DFT results

At the HSE06 on r2SCAN geometries level, a Zn atom (bonded to 4 O; 3.03 Å from the defect) (the lower in coupling of 2 such) at interstitial H (charge -1; as H on metal; nearest metals Ga at 1.6 Å, Zn at 2.6 Å, Zn at 2.9 Å, Zn at 3.0 Å and Zn at 3.0 Å) in a-InGaZnO (In:Ga:Zn = 1:1:4) (remark: such values missed their lab check; a learned potential made the glass; usually not the lowest form at this charge) shows a quadrupole coupling C_Q of ⁶⁷Zn of -19.1 MHz.
According to r2SCAN+rVV10, HfI4 adsorbed on a full inhibitor layer of ethanol (bound by EtOH → C2H5O* + ½ H2; 4.7 per nm²), less one molecule per cell, on clean Cu(111) (1.48 nm² supercell) (remark: not checked against measurements; the inhibitors move aside, over an unknown barrier) has a molecular adsorption energy (negative if bound) of -3.66 eV.
According to r2SCAN meta-GGA, an In atom (with a share of the trapped electrons; neighbours O at 2.11, 2.11 and 2.17 Å; nearest metal Ga at 2.68 Å; 1.59 Å from the defect) at an O vacancy (charge 0; the missing O was bonded to 1 In and 2 Ga; nearest metals In at 1.6 Å, Ga at 1.6 Å, Ga at 2.5 Å, Ga at 3.3 Å and Ga at 3.6 Å) in amorphous InGaZnO4 with a low mass density of 4.75 g cm⁻³ (remark: a learned potential made the glass; includes a lasting rearrangement of the glass) has a gain of s electrons in the atom's sphere (relative to the same atom without the defect) of 0.13.
According to ωB97M-V//PBE0-D3(BJ), the gas-phase reaction TaF4(NEtMe) → TaF4(NHMe) + C2H4 (remark: not checked against measurements) has an activation enthalpy at 298 K (one step) of 292.7 kJ/mol, a Gibbs energy of activation at 298 K and 1 bar (one step) of 291 kJ/mol, a Gibbs energy of activation at 500 K and 1 bar (one step) of 290 kJ/mol and a Gibbs energy of activation at 700 K and 1 bar (one step) of 288 kJ/mol.
According to r2SCAN+rVV10//rev-vdW-DF2, the reaction SiCH3* → CH3* + Si* on Si-terminated C49-TiSi2(021) (axes a < c < b) (remark: not checked against measurements) has a reaction energy (each species adsorbed separately) of -0.02 eV.
According to a collision-limit estimate on ωB97M(2)//PBE0-D3(BJ), the gas-phase reaction AuCl(PMe3) → AuCl + PMe3 (remark: not checked against measurements) has a log10 of an upper bound on the high-pressure rate constant in s⁻¹ (200 °C) of -14.9, a log10 of an upper bound on the high-pressure rate constant in s⁻¹ (300 °C) of -9.1 and a log10 of an upper bound on the high-pressure rate constant in s⁻¹ (400 °C) of -5.1.
At the HSE06 hybrid DFT level, Ir on Al's site in wurtzite AlN [P63mc] (in its lowest form at each charge) (remark: not checked against measurements) shows a relaxation volume (charge 0) of 5.3 Å³, a slope of the formation energy with tensile biaxial strain in the (001) plane (charge 0) of -224 meV/% and a slope of the formation energy with tensile strain under uniaxial stress along [100] (charge 0) of -79 meV/%.
According to transition-state theory on r2SCAN+rVV10, (cyclopentadienyl)tris(dimethylamido)hafnium adsorbed on a full inhibitor layer of acetic acid (bound by AcOH → C2H3O2* + ½ H2; 7.4 per nm²), less one molecule per cell, on clean W(110) (1.48 nm² supercell, gas pressure 10 Pa) (remark: not checked against measurements; with estimated vibrations) has a log10 of the equilibrium fractional coverage by the intact molecule, ignoring reactions (250 °C) of -11.2.
At the transition-state theory on r2SCAN+rVV10 level, the reaction SiH4(g) → SiH3* + H* (dissociative adsorption; SiH3 goes to the Ge atom and H to the Si atom) at the two atoms of one dimer (bare Si and bare Ge) on clean, fully strained Si0.75Ge0.25(001)-2×1, lattice-matched in plane to Si (strain −1.0%) (2.36 nm² surface cell) (remark: this method missed its lab check on barriers; one random arrangement of the alloy) shows a log10 of the rate of crossing the barrier in s⁻¹ (from the gas at 1 Torr, per free site, 400 °C) of 2.8, a log10 of the rate of crossing the barrier in s⁻¹ (from the gas at 1 Torr, per free site, 600 °C) of 2.9, a log10 of the rate of crossing the barrier in s⁻¹ (from the gas at 1 Torr, per free site, 800 °C) of 3.0, a log10 of the rate of crossing the barrier in s⁻¹ (from the gas at 1 Torr, per free site, 1000 °C) of 3.1, a log10 of the rate constant of crossing the barrier in s⁻¹ (from the adsorbed state, 400 °C) of 9.5 and a log10 of the rate constant of crossing the barrier in s⁻¹ (from the adsorbed state, 600 °C) of 10.2.
At the r2SCAN+rVV10 level, a self-supporting (110)-cut sheet of orthorhombic HfO2 (polar space group Pmn2_1, No. 31) made up of 8 layers of cations (orientation given in the axes of a 3.4 × 5.1 × 3.8 Å cell, both faces clean) (remark: the same calculation in HSE06 missed its lab check; the k-mesh can miss a band edge) shows an ionisation energy (from the bulk band edge, mean of both faces) of 7.18 eV.
According to LAK on r2SCAN geometries, an O atom (bonded to 2 In and 1 Ga; 3.24 Å from the defect) at an O vacancy (charge +2; the missing O was bonded to 1 In and 2 Ga; nearest metals Ga at 2.6 Å, In at 2.7 Å, Ga at 3.1 Å, Ga at 3.3 Å and Zn at 3.4 Å) in a-InGaZnO (In:Ga:Zn = 1:4:1) (remark: such values missed their lab check; a learned potential made the glass; includes a lasting rearrangement of the glass) has a quadrupole coupling C_Q of ¹⁷O of 5.44 MHz.
According to harmonic transition-state theory on r2SCAN+rVV10//rev-vdW-DF2, the surface reaction AlH(CH3)2* + TiF4* → AlH(CH3)2F* + TiF3* on the Al-terminated γ-TiAl(110) surface (remark: the same calculation in rev-vdW-DF2 missed its lab check on barriers; the slab's lower magnetic state isn't used) has a log10 of the forward rate constant in s⁻¹ (200 °C, per site at unit coverages) of 3.4, a log10 of the forward rate constant in s⁻¹ (300 °C, per site at unit coverages) of 5.2 and a log10 of the forward rate constant in s⁻¹ (400 °C, per site at unit coverages) of 6.4.
At the r2SCAN meta-GGA level, the recoil ejection of H from the surface of α-quartz SiO2(0001) with 9.7 geminal silanols per nm² (T = 0 K, cell area A = 1.44 nm², outward recoil ⊥ surface, outermost H bound to 1 surface O) (remark: not checked against measurements) shows a frozen-atom removal energy (to take neutral H far away with every atom frozen) of 5.71 eV.
At the HSE06 on r2SCAN geometries level, an In atom (bonded to 5 O; to 6 O without the defect; 2.54 Å from the defect) at an O vacancy holding one H (charge +1; as H on metal; the missing O was bonded to 3 In and 1 Ga; nearest metals Ga at 1.9 Å, In at 2.2 Å, In at 2.5 Å, In at 2.8 Å and In at 3.2 Å) in amorphous In-Ga-O with In:Ga = 1:1 (remark: such values missed their lab check, which had only other elements; a learned potential made the glass) shows a quadrupole coupling C_Q of ¹¹⁵In of -145 MHz.
At the PBEsol ΔSCF on r2SCAN+rVV10 geometries level, a Se atom (bonded to 2 H, and to Ni of the surface) of intact adsorbed H2Se on clean NiAl(110) slab (adsorbed at an areal density of 1.08/nm²) (remark: not checked against measurements; at best metastable, as a reacted form is lower) shows a core-level Se 3d5/2 binding-energy shift (relative to Se bonded to 2 H in gaseous H2Se, after adding the adsorbate-free surface's work function) of -1.48 eV.
At the r2SCAN+rVV10 in VASP level, HfI4 on the hydroxylated (0001) face of alpha-phase Al2O3 bearing 15.3 bridging OH nm⁻² (molecular adsorption, coverage 0.73 nm⁻²) (remark: not checked against measurements) shows an adsorption energy (negative if bound) of -2.78 eV.
At the ωB97M-V//ωB97X-D3(BJ) level, the gas-phase dissociation WOCl4(PMe3)⁻ → WOCl4⁻ + PMe3 (remark: not checked against measurements; far from the other functionals) shows a dissociation energy at 0 K of 0.68 eV.
At the r2SCAN meta-GGA level, the antiphase boundary on (110) in ZnTe [F-43m] (after sliding sideways from the ideal structure, with 2×10²⁰ free holes per cm³) (remark: not checked against measurements) shows a fault energy of 1138 mJ/m².
At the RPBE//rev-vdW-DF2 level, bond cleavage in CH2CH* to yield CH2* and CH* on the Si-terminated TiSi(210) slab (bulk cell with b < c < a) (remark: not checked against measurements) shows a reaction energy (each species adsorbed separately) of 0.26 eV.
At the RPBE//rev-vdW-DF2 level, CCHCO_ads on rhodium (211) (remark: the same calculation in rev-vdW-DF2 missed its lab check) shows a formation energy (against CH4(g), H2O(g) and H2(g)) of 4.33 eV.
According to G0W0 from r2SCAN + r2SCAN relaxation energies, Ir at the Ga position (Ir_Ga) in zinc-blende GaAs (remark: spin-orbit coupling matters here, and is left out; less sure for a partly filled d or f shell; not converged with the cell's size; not checked against measurements) has a transition level above valence band (+1/0) of 0.65 eV and a transition level above valence band (0/-1) of 1.06 eV.
According to GGA-PBEsol, orthorhombic Pca2_1 Hf0.5Zr0.5O2 with Y and Sc on 6.25% and 6.25% of the cation sites and compensating V_O on 3.12% of the O sites (zero stress, single Hf14Zr14Y2Sc2O62 SQS, homogeneous polarization switching via the tetragonal phase) (remark: the same calculation in r2SCAN+rVV10 missed its lab check; the polar phase is strongly distorted; probably an upper bound; real films switch at far lower fields) has an intrinsic coercive field from the path's steepest slope (forward) of 6.0 MV/cm and an intrinsic coercive field from the path's steepest slope (backward) of 4.4 MV/cm.
At the HISS level, an extra hydrogen atom in an interstitial position near the boundary between HfO2 (amorphous) and MoS2 (monolayer) (0.2 Å inside a-HfO2 from interface 1, coordinated by 1 O (q = +1) or 1 Hf (q = -1)) (remark: one site in one model; shallow levels aren't counted) shows a stable charge across the gap of monolayer MoS2 of 1 e.
According to r2SCAN-D4/SMD//B3LYP-D4, the Si(SiH3)2(OH)-H + CH3COOOH reaction (Si-H oxidation in water, cluster model of Si) (multistep oxidation in 1 M etchant with 3 extra explicit solvent waters) (remark: this method missed its lab check; the change with temperature is unreliable) has a log10 of the Eyring rate per bond in s⁻¹ (80 °C, 1 mol/L of etchant) of 0.2.